DFT results

r2SCAN with HSE06 band edges run on CuNbS3 [Pnma], hydrogen interstitial, optimal growth conditions for forming the defect finished: E_form at the VBM (q = +1) = 0.41 eV, E_form at the VBM (q = 0) = 1.32 eV
HSE06 run on alpha-alumina, fluorine–zirconium complex (F_O–Zr_Al) finished: (2-/-) defect level above the top of the valence band = 7.08 eV, (2-/-) defect level below the bottom of the conduction band = 1.03 eV
r2SCAN with HSE06 band edges run on strontium nitrate [Pa-3], yttrium dopant on a strontium site finished: (0/+) defect level above the top of the valence band = 4.22 eV, (0/+) defect level below the bottom of the conduction band = 1.66 eV, (-/0) defect level above the top of the valence band = 4.84 eV, (-/0) defect level below the bottom of the conduction band = 1.04 eV
r2SCAN with HSE06 band edges run on CdAsP [I212121], As vacancy, in the growth that favours it most finished: formation energy with the Fermi level at midgap = 1.37 eV
r2SCAN+rVV10 run on Ba12FeSi3S20(012) slab [Pm], terminated by 2 Ba over 2 S, Ba2S2, 4 S, 2 Ba, Si2S2 and SiS2, from the bulk band edges finished: electron affinity χ = 3.79 eV
r2SCAN run on CuAu2F8(011) slab [P2_1/c], terminated by F over F, Au and F, from the bulk band edges finished: VBM depth below vacuum = 8.36 eV
r2SCAN run on Nb7B6C3(021) slab [Cmmm], terminated by Nb over C finished: work function Φ = 3.81 eV
HSE06 run on Cs2H2SiP4O14(001) slab [P-1], terminated by Cs over O and O, from the bulk band edges finished: VBM depth below vacuum = 7.17 eV